Calculated properties

Within r2SCAN+rVV10 shifted to the HSE06 gap, K₂ScSbTe₄ (No. 10) is found to have a computed absorption onset relative to the band gap of 0.09 eV and a direct optical absorption coefficient α at λ = 589 nm of 25 per μm.